Task: estimate the DFT-r2SCAN result for LuAlGa2O6 (lutetium aluminum gallium oxide) (space group No. 8).
Answer: effective mass of electrons 0.35 mₑ

Task: estimate the LAK result for M'-type lutetium orthotantalate (+3% biaxial strain parallel to (001)).
Answer: effective mass of electrons 3.53 mₑ

Task: estimate the DFT-PBEsol result for lithium ditungstate (space group No. 2) (+2% equibiaxial strain in (001), other strain components zero).
Answer: effective mass of electrons 3.44 mₑ

Q: What does DFT-PBEsol give for Sn2BiTaO6 (tin bismuth tantalum oxide) (space group No. 25)?
A: The effective mass of electrons is 0.59 mₑ.

Task: estimate the DFT-PBEsol result for Hf2ZrTiO8 (hafnium zirconium titanium oxide) (space group No. 6) (+1.5% biaxial strain parallel to (010)) (remark: doubtful).
Answer: effective mass of electrons 3.64 mₑ

Q: What does DFT-PBEsol give for SrAl2TiO6 (strontium aluminum titanium oxide) (space group No. 123)?
A: The effective mass of electrons is 0.88 mₑ.

Task: estimate the DFT (LDA) result for Li2KPS4 (space group No. 121).
Answer: effective mass of electrons 0.52 mₑ

Task: estimate the DFT-PBE result for Al3Y2BN6 (space group No. 156) (remark: doubtful).
Answer: effective mass of electrons 0.35 mₑ

Task: estimate the DFT-r2SCAN result for Cd5S3Se2 (space group No. 119).
Answer: effective mass of electrons 0.12 mₑ

Q: What does DFT-PBE give for dipotassium triselenide (space group No. 36) (-3% equibiaxial strain in (010), other strain components zero)?
A: The effective mass of electrons is 0.55 mₑ.

Task: estimate the DFT-PBE result for a sheet of VSeTe (+3% uniaxial strain along a shortest lattice vector) (remark: doubtful: the gap is so narrow that the bands may be inverted).
Answer: effective mass of electrons 0.44 mₑ

Task: estimate the DFT-r2SCAN result for Hf2SnSiO8 (space group Imm2).
Answer: effective mass of electrons 0.56 mₑ